DFT results

| Crystal | Space group | Theory | Volumetric mass density [g cm⁻³] | ΔE vs. competing phases [meV per atom] | Cohesive energy of the solid [eV atom⁻¹] |
|---|---|---|---|---|---|
| Sr3Cu2Sc2O5S2 | I4/mmm | r²SCAN | 4.83 | 46 | 5.61 |